formula & space group & system & theory & remark & result \\
\hline
Mg3Y3Zn2Al & - & (10-10) film, about 13 Å thick (on the ordered crystal's own axes), with Gd for the outermost Y & GGA-PBEsol & - & mean density of states in a window of roughly ±0.2 eV centred on E$_{F}$ 1.354 states/eV per atom; spin polarisation near the Fermi level -39.03 %; maximum spin magnetic moment on a single atom 7.069 μ_B \\
Au16 In9 Pd2 & Cm, #8 & middle impurity pair & HSE & doubtful: it includes the strain energy of another functional's geometry & pair association energy (negative favors association) -0.071 eV \\
Al1 Co1 Mn2 & F-43m, #216 & manganese-site vanadium (next to 4 Co and 4 Mn), site fraction 1/16 & GGA-PBEsol & doubtful & substitution energy E$_{sub}$ -0.43 eV \\
Mg4 N8 Ta3 Ti1 & R-3m, #166 & neutral magnesium vacancy defect (site 1 of 2), relative to the pure elements, supercell of 32 atoms & HSE & doubtful: it includes the strain energy of another functional's geometry & defect formation enthalpy ΔH$_{f}$ 1.68 eV \\
ordered Sc$_{2}$Te$_{0.5}$S$_{0.5}$ & Imma, #74 & - & GGA-PBEsol & - & mean density of states in a window of roughly ±0.4 eV centred on E$_{F}$ 0.901 states/eV per atom \\
Cu3 Ni4 & I4/mmm, #139 & - & EAM (force field) & - & incompressibility 166 GPa \\
Ag3PS4 & Pmn21 & V substituting for P, 1 in 4 & HSE & - & unit-cell edge length a 7.763 Å; unit-cell edge length b 6.877 Å; unit cell dimension c 6.629 Å; average distance from the impurity site to the 4 nearest atoms 2.148 Å; relative change in mean atomic volume 0.583 % \\
L12 Mn$_{3}$Ge & Pm-3m, #221 & manganese-site rhenium, site fraction 1/24 & BEEF-vdW & - & mean density of states in a window of roughly ±0.4 eV centred on E$_{F}$ 1.102 states/eV per atom; spin polarisation near the Fermi level -20.80 %; cell spin magnetic moment 54.94 μ_B; maximum spin magnetic moment on a single atom 2.616 μ_B \\
Ir1 Ru1 Sc1 Ta1 & F-43m, #216 & - & r²SCAN+SOC & - & mean density of states in a window of roughly ±0.4 eV centred on E$_{F}$ 0.788 states/eV per atom \\
Cu2ZnSnS4 & P-42c & In substituting for Sn, 1 in 4 & DFT-LDA & doubtful: it includes the strain energy of another functional's geometry & substitution energy E$_{sub}$ -0.28 eV \\
TiV3 & P4/nmm & (100) surface, 7.5 Å film & r²SCAN & - & surface energy γ 2.30 J m-2 \\
Ge5 Nb2 Si1 W1 & C2, #5 & - & r²SCAN & - & atomic volume 15.5 Å³ per atom \\
SrCF & C2/m & - & r²SCAN & - & conduction-band effective mass 0.88 m₀ \\
C15 TiCr$_{2}$ & - & titanium-site molybdenum, site fraction 1/8 & r²SCAN+SOC & - & mean density of states in a window of roughly ±0.4 eV centred on E$_{F}$ 0.592 states/eV per atom \\
Cu1 F5 Hg1 & P-1, #2 & neutral antisite mercury on the copper sublattice, supercell size: 28 atoms & HSE & doubtful: the moment doesn't fit the electron count, so bands are partly filled on this k-mesh & calculated largest eigenvalue gap in the neighborhood of the Fermi level 1.429 eV; calculated energy gap between occupied and unoccupied states 0.000 eV; cell spin magnetic moment 1.995 μ_B; maximum spin magnetic moment on a single atom 1.192 μ_B \\
ordered In$_{0.5}$Ga$_{0.5}$As(110) surface & Amm2, #38 & film 8.7 angstroms in thickness & SG4 & - & mean density of states in a window of roughly ±0.2 eV centred on E$_{F}$ 0.294 states/eV per atom \\
ordered GaP$_{0.8}$Sb$_{0.2}$(100) surface & I-4, #82 & film 17.6 angstroms in thickness & r²SCAN+D3(BJ) & doubtful: it includes the strain energy of another functional's geometry & surface energy γ 1.29 J m-2 \\
Co2 Fe1 Ni1 & P4/mmm, #123 & - & GGA-PBEsol & - & mean density of states in a window of roughly ±0.4 eV centred on E$_{F}$ 1.031 states/eV per atom; spin polarisation near the Fermi level -38.11 %; maximum spin magnetic moment on a single atom 2.588 μ_B \\
Ag1 Mg1 Zr1(101) surface & P4/nmm, #129 & film 12.6 angstroms in thickness & GGA-PBEsol & - & work function Φ 3.49 eV \\
Na3Li2SbO5 & Cm & - & MACE-MPA-0 (machine-learned potential) & - & shear sound speed (polycrystalline) 3.355 km/s; elastic Debye temperature θ$_{D}$ 476.9 K \\
BaSrIr4CuSb3 & I212121 & - & r²SCAN & - & atomic volume 21.4 Å³ per atom \\
Co1 Fe1 Te4 & P2/m, #10 & isolated sheet, 1 monolayer & r²SCAN+rVV10 & doubtful & spin polarisation near the Fermi level -21.83 % \\
HfW3Mo4N8 & Pm & - & GGA-PBEsol & - & E$_{form}$ -0.64 eV atom⁻¹ \\
In3 Mg3 Ni1 Rh2 & P-62m, #189 & - & GGA-PBEsol & - & atomic volume 17.2 Å³ per atom \\
Ge1 Sn5 V3 & C2, #5 & - & BLYP & doubtful: it includes the strain energy of another functional's geometry & VGe$_{2}$–VSn$_{2}$ mixing energy (P6222 endmembers as reference) 20.64 meV/atom \\
Co1 F6 Ir1 & R-3, #148 & - & r²SCAN & - & mean density of states in a window of roughly ±0.4 eV centred on E$_{F}$ 0.522 states/eV per atom; spin polarisation near the Fermi level -75.50 %; maximum spin magnetic moment on a single atom 2.826 μ_B \\
As1 B3 P1 Sb1(010) surface & Cm, #8 & film 8.5 angstroms in thickness & SCAN & doubtful: it includes the strain energy of another functional's geometry & surface energy γ 1.48 J m-2 \\
Mg2TaN3 & - & (100) film, about 10 Å thick ({11-20} on the underlying hexagonal axes), with Zn for the outermost Mg & TM & - & conduction band minimum below the vacuum level 3.36 eV \\
ordered Hf$_{1.5}$Zr$_{0.5}$BiAs & P3m1, #156 & - & PET-OMat-S (machine-learned potential) & without LO-TO splitting & ω$_{max}$(Γ) 252 cm^-1 \\
Br4 Cr1 Li1 & P2/m, #10 & - & rVV10 & - & atomic volume 24.6 Å³ per atom \\
Al1 Ir1 Ru1 Zr1(110) surface & F-43m, #216 & film 6.6 angstroms in thickness & r²SCAN & - & surface energy γ 2.39 J m-2 \\
Al1 Mn1 Pd6 & P4/mmm, #123 & neutral carbon interstitial, supercell size: 32 atoms & r²SCAN+rVV10 & - & mean density of states in a window of roughly ±0.4 eV centred on E$_{F}$ 0.654 states/eV per atom; spin polarisation near the Fermi level 1.11 %; cell spin magnetic moment 17.37 μ_B; maximum spin magnetic moment on a single atom 4.217 μ_B \\